formula & theory & result \\
\hline
As-on-Ge substitutional defect in the amorphous Ti0.33(Si,Ge)0.67 overlayer on Si0.5Ge0.5 (contact sample 3, site 5, neighbouring atoms: 3 Ti and 2 Si) & r²SCAN (our DFT code, on VASP's structure) & E_seg (bulk → site) -1.21 eV; change in electron Schottky barrier height 0.025 eV \\
coincidence site lattice grain boundary in molybdenum (Σ = 17, (334) boundary plane) & r²SCAN & grain boundary energy per unit area 2.04 J m⁻²; GB excess volume 0.212 Å; specific resistance 0.7068 fΩ m² \\
In substituting for Si in plane 2 (site 2, 4 Si neighbors) at the a-Ti0.33Si0.67/Si interface, sample 4 & r²SCAN (VASP, relaxed, spin orbit: False) & E_seg (bulk → site) -0.688 eV; change in electron Schottky barrier height 0.285 eV; dopant-induced volume change ΔV 5.19 Å³ \\
Ru (10-13) grain boundary with C at interstitial site 1 and substitutional O at the tight site & r²SCAN (our DFT code, on a learned potential's structure) & specific resistance 0.6127 fΩ m² \\
oxygen on +3%-strained Re_ML/Pt/Au(111) & r²SCAN (VASP, free layers: 2, k points: 12, layers: 4) & oxygen adsorption energy (θ = 1/4 ML) -4.42 eV; O adsorption energy (θ = 1/4 → 1/2 ML) -4.56 eV; differential O chemisorption energy (1/2 → 1 ML) -2.07 eV; frequency of the oxygen vibration normal to the surface at 1/4 ML coverage 384 cm^-1 \\
O_ads on Re(0001) covered with one monolayer of Ti (strain = +1.5%) & PET-MAD (a learned potential) & oxygen adsorption energy (θ = 1/4 ML) -6.54 eV; O adsorption energy (θ = 1/4 → 1/2 ML) -6.62 eV; differential O chemisorption energy (1/2 → 1 ML) -6.00 eV; frequency of the oxygen vibration normal to the surface at 1/4 ML coverage 514 cm^-1 \\
chemisorbed oxygen on Os(0001) dosed at 350 K with 1000 L of O2 & BEEF-vdW (VASP) & adsorption energy of the last O atoms added -1.43 eV; average adsorption energy per O atom -1.98 eV \\
O adsorbed on an Al/Ti/Al(111) sandwich structure strained by +7% & PET-MAD (a learned potential) & oxygen adsorption energy (θ = 1/4 ML) -5.48 eV; O adsorption energy (θ = 1/4 → 1/2 ML) -5.80 eV; differential O chemisorption energy (1/2 → 1 ML) -6.32 eV; frequency of the oxygen vibration normal to the surface at 1/4 ML coverage 273 cm^-1 \\
oxygen chemisorbed on a one-atom-thick zinc overlayer on the (0001) face of rhenium & PET-MAD (a learned potential) & oxygen adsorption energy (θ = 1/4 ML) -3.18 eV; O adsorption energy (θ = 1/4 → 1/2 ML) -3.03 eV; differential O chemisorption energy (1/2 → 1 ML) -0.85 eV; frequency of the oxygen vibration normal to the surface at 1/4 ML coverage 377 cm^-1 \\
As jump along Si(0)-Si(2+)-O in model A of the SiO2/Si(001) interface (entry 32, Si-Si bond length 2.36 Å, Si-O-Si bond angle 142°) at an applied strain of -7.5% & HSE06 (VASP, on relaxed structures, arrangements: 3) & formation energy referenced to the atom in crystalline Si 3.06 eV; ΔE of the hop 0.772 eV \\
O2 on Ir(111) at +10% strain, with oxygen at 3/4 ML & PET-MAD (a learned potential) & activation energy for O2 dissociation 0.00 eV; O2 adsorption energy (dissociative) -2.25 eV \\
B_i in the film of the a-Ti0.50Si0.50/Si contact stack (site 1, coordination shell of 1 Ti, sample #22) & r²SCAN (VASP, relaxed) & E_seg (bulk → site) 0.172 eV; change in electron Schottky barrier height -0.00961 eV; dopant-induced volume change ΔV 4.75 Å³ \\